{"compound": "Li4NiF7", "space_group": "F-43m", "method": "PBE", "formation energy per atom [eV atom⁻¹]": -2.5}
{"compound": "CdHg4S5", "space_group": "I-4m2", "method": "RPBE", "remark": "doubtful: it includes the strain energy of another functional's geometry", "formation energy per atom [eV atom⁻¹]": -0.1}
{"compound": "Ag3In", "space_group": "P-6m2", "method": "PET-OMAD-S (machine-learned potential)", "single-crystal elastic constant C44 [GPa]": 31.48, "ν_VRH": 0.348, "v_L (polycrystal) [km/s]": 3.591, "polycrystalline transverse sound velocity [km/s]": 1.734, "Debye temperature from elastic constants [K]": 220.8}
{"compound": "GeSi11", "space_group": "P-4m2", "method": "Tersoff (force field)", "volume [A^3/atom]": 20}
{"compound": "TaVS5", "space_group": "I4mm", "method": "PBEsol", "remark": "doubtful: it includes the strain energy of another functional's geometry", "formation energy per atom [eV atom⁻¹]": -0.4}
{"compound": "NbCr2Si6", "space_group": "C222", "system": "ε_biax = -2% in the (001) plane", "method": "PET-MAD-S 1.6 (machine-learned potential)", "strain-induced change in total energy [meV/atom]": 12.07, "average in-plane stress (σ_xx + σ_yy)/2 (tensile > 0) [GPa]": -7.954}
{"compound": "γ′-TiNi3", "method": "SevenNet-0 (machine-learned potential)", "bulk modulus B_0 [GPa]": 202}
{"compound": "rhombohedral aluminum carbide", "system": "ε_biax = +1.5% in the (0001) plane", "method": "PBEsol", "hole effective mass (harmonic mean over directions) [m_e]": 0.687}